Computed values

crystal, space group, functional, result
WZ AlAs, -, r2SCAN with spin-orbit coupling, split-off energy Δ_0 at the VBM in r²SCAN 0.299 eV; spin splitting at the top of the valence band with the r2SCAN meta-GGA 0.000 meV; r²SCAN linear spin-splitting constant α_VBM 0.00 eV Å; relative weight of the Rashba component in the r2SCAN valence-band-edge spin texture 0.00 %; CB-edge spin splitting Δ_c from r2SCAN 0.000 meV
InGaAs2, Pmc21, r2SCAN with spin-orbit coupling, "split-off energy Δ_0 at the VBM in r²SCAN 0.337 eV; spin splitting at the top of the valence band with the r2SCAN meta-GGA 0.000 meV; r²SCAN linear spin-splitting constant α_VBM 0.35 eV Å; relative weight of the Rashba component in the r2SCAN valence-band-edge spin texture 89 %; uniaxial share of the spin texture around the valence band maximum, calculated with r2SCAN 82 %"
Al2CdGeAs4, "I-4, #82", r2SCAN with spin-orbit coupling, split-off energy Δ_0 at the VBM in r²SCAN 0.294 eV; spin splitting at the top of the valence band with the r2SCAN meta-GGA 0.000 meV; r²SCAN linear spin-splitting constant α_VBM 0.03 eV Å; relative weight of the Rashba component in the r2SCAN valence-band-edge spin texture 0.00 %; CB-edge spin splitting Δ_c from r2SCAN 0.000 meV
AlCd2Mg2LiTe6, "C222, #21", r2SCAN with spin-orbit coupling, split-off energy Δ_0 at the VBM in r²SCAN 0.833 eV; spin splitting at the top of the valence band with the r2SCAN meta-GGA 0.000 meV; r²SCAN linear spin-splitting constant α_VBM 0.03 eV Å; relative weight of the Rashba component in the r2SCAN valence-band-edge spin texture 0.00 %; CB-edge spin splitting Δ_c from r2SCAN 0.000 meV